Task: estimate the HSEsol result for the (100) face of orthorhombic Ag2GeSTe2 (Cmc2_1) (19.5 Å slab).
Answer: IP 5.42 eV

Q: What does PBEsol give for Ti at the Hf position (Ti_Hf) in tetragonal Hf4ZrN4 (I4/m) (1 out of 16)?
A: The electronic density of states near the Fermi level (within about 0.4 eV) is 0.382 states/eV per atom.